First-principles data

HSE06 run on rhombohedral sodium hexahydroxostannate(IV) (R3̄), (011̄2) surface, terminated by H over O and Na, from the bulk band edges finished: ionization energy = 7.00 eV
r2SCAN+U run on (110)-oriented β-BFO surface (Pnma), terminated by Bi over half a layer of O, O and O, from the bulk band edges finished: ionization energy = 5.55 eV